DFT results

Calculations on the F-decorated V_O near the interface between the (001) face of monoclinic HfO2 and amorphous SiO2 (a-SiO2 side of interface 1, d = 2.0 Å) with HISS (remark: one site in one model; a nearby site is lower; a lower state of another sort isn't counted; the passivant doesn't stay bonded at the defect; not checked against measurements) yield a binding energy of F relative to a free F atom (positive if bound), charge state 0 before and after binding of 5.62 eV.
Calculations on Co substituting for Al in α-Al2O3 (charge -1, spin 3/2, about C3 symmetry, nucleus: O with 3 Al at 1.81 to 1.93 Å and 1 Co at 2.14 Å, 2.14 Å from the atom with the most spin, mean of 3 alike) with DFT-HSE06 yield a ¹⁷O HFC principal value Aii (lowest in magnitude) of -8.58 MHz, a principal component of A(¹⁷O) with the second-largest magnitude of -9.31 MHz, a largest-magnitude principal value of the ¹⁷O hyperfine tensor of -17.6 MHz and an A_iso^core(¹⁷O) of 1.75 MHz.
Calculations on an In atom (bonded to 5 O; 3.18 Å from the defect) at interstitial H (charge +1; as a hydroxyl; nearest metals Zn at 2.5 Å, Zn at 2.6 Å, Zn at 2.6 Å, In at 2.6 Å and In at 2.8 Å) in amorphous ternary oxide containing indium and zinc in a mole ratio of 1 to 1 with DFT-r2SCAN (remark: such values missed their lab check, which had only other elements; a learned potential made the glass) yield a ¹¹⁵In NMR quadrupolar coupling parameter C_Q of -142 MHz and an asymmetry parameter of the nuclear quadrupole interaction of 0.85.
Calculations on an O atom (bonded to 3 Zn; 2.95 Å from the defect) at an O vacancy holding one H (charge +1; as H on metal; the missing O was bonded to 1 Ga and 3 Zn; nearest metals Zn at 1.7 Å, Zn at 2.3 Å, Zn at 2.5 Å, Zn at 2.6 Å and Ga at 3.3 Å) in amorphous ternary oxide containing gallium and zinc in a mole ratio of 1 to 2 with LAK on r²SCAN geometries (remark: such values missed their lab check; a learned potential made the glass; includes a lasting rearrangement of the glass) yield a ¹⁷O quadrupole coupling C_Q (eQV_zz/h) of 4.87 MHz.
With LAK on r²SCAN geometries, we obtain for an H atom (neighbours Ga at 1.60 Å (which has 3 O), In at 1.94 Å (5 O); nearest O at 2.62 and 2.62 Å) at an O vacancy holding one H (charge +1; as H on metal; the missing O was bonded to 1 In and 2 Ga; nearest metals Ga at 1.7 Å, In at 2.0 Å, Ga at 2.6 Å, Ga at 3.3 Å and In at 3.4 Å) in amorphous ternary oxide containing indium and gallium in a mole ratio of 1 to 2 (remark: such values missed their lab check, which had only other elements; a learned potential made the glass) a ²H QCC (C_Q) of 0.101 MHz and an asymmetry parameter of the nuclear quadrupole interaction of 0.11.
Calculations on the Ca-Li pair (Ca_{Ga}–Li_{Ga}) in monoclinic Ga2O3 (charge 0, spin 1/2, on the Ga site with 4 O at a mean 1.84 Å and the Ga site with 6 O at a mean 2.00 Å, about C1 symmetry, nucleus: Li with 4 O at 1.77 to 2.29 Å, part of the defect, 2.47 Å from the atom with the most spin) with DFT-HSE06 yield a ⁷Li isotropic hyperfine coupling constant of -1.36 MHz, an axial component b of the ⁷Li hyperfine tensor (A∥ = A_iso + 2b) of 2.24 MHz, an e²qQ/h for ⁷Li of 0.39 MHz, a nuclear quadrupole coupling asymmetry η of 0.50 and a local spin population from Voronoi analysis of -0.001 electrons.
With TASK on r²SCAN geometries, we obtain for GaAlAs2 (P-4m2) with C on 3.12% of the As sites (6.8×10²⁰ cm⁻³) (ordered alloy, periodic array of neutral dopants, at the undoped r2SCAN lattice, no spin-orbit coupling) (remark: the same calculation in HSE06 missed its lab check) a calculated host band gap change from the same number of free holes alone (jellium countercharge, no dopant atoms) of 0.015 eV, a Drude effective mass of the pure host with as many valence-band holes on a homogeneous negative background of 0.481 m_0 and an unscreened intraband plasma energy ħω_p of the undoped host cell charged with an equal number of holes in jellium of 1.40 eV.
Calculations on interstitial Fe in Ti3SiC2 (P6_3/mmc) with DFT-r2SCAN yield a partial charge on iron from Bader analysis of -0.75 e, a magnetic moment on the Fe atom of 1.58 μ_B, an Ω_rel of 9.5 Å3, a closest Fe-Si contact of 2.19 angstrom and a closest Fe-Ti contact of 2.49 angstrom.
With TASK on r²SCAN geometries, we obtain for 3C-SiC (F-43m) with Mn on 3.12% of the C sites (1.5×10²¹ cm⁻³) (periodic array of neutral dopants, at the undoped r2SCAN lattice, site symmetry m, no spin-orbit coupling) (remark: not checked against measurements; another form is close in energy, and other methods may prefer it; other states lie between the host-like edges) a calculated eigenvalue gap between occupied and empty bands of the doped system on the k-mesh used of 0.184 eV.
With DFT-HSE06, we obtain for Ba/Mo co-substituted Pca2₁ ZrO2 (Ba on 3.12% of cation sites, Mo on 3.12% of cation sites) (σ = 0, single SQS configuration, Zr30BaMoO64) (remark: not checked against measurements) a unit-cell edge length a of 5.340 angstrom, a lattice constant b of 5.082 angstrom and a c of 5.119 angstrom.
Calculations on the reaction I2* → 2 I* on Ru/Si-terminated CsCl-type RuSi(110) with RPBE//rev-vdW-DF2 (remark: no saddle, as the path falls straight to the products; a reactant or product has no intact minimum) yield a top of the proposed energy profile, with the gas-phase reactant as the zero of energy of -0.65 eV.
With BEEF-vdW on rev-vdW-DF2 geometries, we obtain for an ordered monolayer of the phosphonic acid C8H19O3P (R-PO(OH)2 → RPO3H* + ½ H2, R = octyl) on pristine (110) facet of Cu (remark: this kind of calculation missed its lab check) a most stable coverage by energy per molecule (among 3.19, 3.72 and 4.46) of 3.72 molecules/nm².